Relaxed structures from a DFT study of C on N's site next to Mg on B's site in BN (P63/mmc); at the measured lattice

They can include metastable forms, forms that only their symmetry keeps from distorting, and reference structures, such as a clean host or a free molecule. Many lattices were held, and may come from another functional. Learned potentials proposed many of the starting structures, and made any amorphous part.

A supercell with the defect (83 B, 1 C, 1 Mg and 83 N atoms), relaxed in r2SCAN:
168
Lattice="-8.764 6.5056 -6.661 -8.764 6.5056 6.661 8.764 6.5056 -6.661" pbc="T T T"
N -1.314 13.852 -11.608
N 0.102 11.469 -11.524
Mg -1.237 12.315 -10.408
B -6.275 9.391 -8.313
B -3.774 9.389 -8.277
B 1.25 9.39 -8.28
B 3.75 9.392 -8.336
N -5.019 10.117 -8.293
N 2.495 10.118 -8.299
B -5.028 11.559 -8.281
N -6.271 12.285 -8.316
N -1.261 12.288 -8.268
B -6.273 13.731 -8.321
N -5.017 14.455 -8.302
B -5.02 15.903 -8.316
N -6.269 16.622 -8.333
B -1.262 9.389 -8.243
N -2.516 10.117 -8.228
N -0.008 10.116 -8.216
B -2.54 11.55 -8.194
B 0.017 11.549 -8.18
N -3.769 12.287 -8.232
B -3.774 13.736 -8.248
B -1.262 13.764 -8.181
N -2.515 14.459 -8.223
B 4.995 5.928 -5.174
N -6.21 5.057 -5.065
N 3.768 5.121 -5.058
N 4.978 7.349 -5.143
B 3.737 8.038 -5.065
B 6.252 8.054 -5.073
N -8.754 9.425 -5.063
B -10.002 10.161 -5.054
B -9.96 14.446 -5.069
B -7.452 14.438 -5.06
N -9.932 15.866 -5.126
N -7.429 15.864 -5.088
B -6.205 16.622 -5.058
N -3.721 5.075 -5.012
N -1.225 5.089 -4.985
N 1.273 5.104 -4.987
B -7.496 5.751 -4.995
B -4.979 5.79 -5.03
B -2.479 5.806 -4.994
B 0.02 5.821 -4.984
B 2.516 5.841 -5.017
N -7.522 7.222 -4.986
N -4.997 7.237 -5.004
N -2.488 7.25 -4.989
N 0.011 7.266 -4.985
N 2.502 7.287 -5.024
B -6.267 7.945 -5.001
B -8.794 7.962 -5.025
B -3.747 7.963 -4.99
B -1.242 7.98 -4.979
B 1.255 8 -4.993
N -6.247 9.396 -5.006
N -3.738 9.408 -4.984
N -1.237 9.426 -4.975
N 1.258 9.447 -4.982
N 3.748 9.476 -5.023
B -7.496 10.125 -5.03
B -4.993 10.119 -4.992
B -2.489 10.138 -4.974
B 0.01 10.159 -4.97
B 2.504 10.184 -4.987
N -9.992 11.601 -5.028
N -7.479 11.568 -5.019
N -4.976 11.565 -4.994
N -2.478 11.584 -4.981
N 0.02 11.606 -4.971
B -8.727 12.294 -5.028
B -6.224 12.284 -5.009
B -3.73 12.298 -4.982
B -1.23 12.318 -4.964
N -8.711 13.727 -5.042
N -6.206 13.723 -5.026
N -3.716 13.743 -4.989
N -1.22 13.763 -4.974
B -4.964 14.462 -5.012
B -2.471 14.479 -4.977
N -4.954 15.905 -5.025
B -8.669 16.596 -5.042
B -2.512 2.885 -1.681
B -0.011 2.885 -1.666
N -3.765 3.611 -1.681
N -1.262 3.61 -1.68
N 1.241 3.61 -1.665
B -3.763 5.055 -1.673
B -1.262 5.054 -1.681
B 1.239 5.055 -1.668
N -2.514 5.778 -1.683
N -0.01 5.778 -1.681
B -5.015 7.226 -1.651
B -2.513 7.224 -1.684
B -0.01 7.224 -1.683
N -3.766 7.947 -1.678
N -1.262 7.946 -1.691
N 1.243 7.947 -1.68
B -6.268 9.397 -1.654
B -3.764 9.394 -1.688
B -1.262 9.393 -1.689
B 1.241 9.394 -1.674
N -12.53 10.12 -1.651
N -5.018 10.117 -1.684
N -2.514 10.115 -1.702
N -0.01 10.115 -1.681
B -15.037 11.563 -1.664
B -12.532 11.567 -1.663
B -10.026 11.569 -1.658
B -7.52 11.567 -1.673
B -5.016 11.564 -1.697
B -2.513 11.562 -1.688
B -0.013 11.562 -1.667
N -13.782 12.287 -1.667
N -11.278 12.289 -1.663
N -8.774 12.289 -1.668
N -6.27 12.287 -1.691
N -3.767 12.285 -1.709
N -1.263 12.283 -1.689
B -13.786 13.731 -1.657
B -11.28 13.733 -1.65
B -8.772 13.733 -1.657
B -6.267 13.731 -1.686
B -3.764 13.729 -1.696
B -1.263 13.727 -1.669
N -15.035 14.454 -1.656
N -7.521 14.456 -1.659
N -5.018 14.455 -1.694
N -2.514 14.453 -1.687
B -6.261 5.054 -1.612
N -5.017 5.78 -1.648
B -7.514 7.231 -1.571
N -6.27 7.949 -1.625
N -8.773 7.953 -1.554
B -11.279 9.406 -1.616
B -8.772 9.406 -1.613
N -10.026 10.121 -1.631
N -7.522 10.12 -1.649
N -12.531 14.455 -1.645
N -10.026 14.457 -1.635
N -7.519 5.781 -1.548
B -2.389 10.092 1.494
C -2.599 11.549 1.493
N -2.514 2.985 1.587
B -3.759 3.689 1.621
B -2.48 5.82 1.64
N -2.47 7.256 1.631
B -3.716 7.992 1.647
N -3.713 9.438 1.611
B -4.964 10.177 1.624
N -6.248 5.12 1.687
N -3.747 5.124 1.652
B -7.494 5.835 1.698
B -4.992 5.843 1.677
N -7.484 7.278 1.696
N -4.981 7.285 1.679
B -8.735 7.992 1.696
B -6.229 8.006 1.684
N -11.228 9.418 1.675
N -8.73 9.435 1.688
N -6.223 9.451 1.669
B -12.48 10.136 1.655
B -9.983 10.151 1.682
B -7.48 10.165 1.679
N -7.523 5.779 4.999
B -7.525 7.223 5.005
N -8.775 7.947 4.997
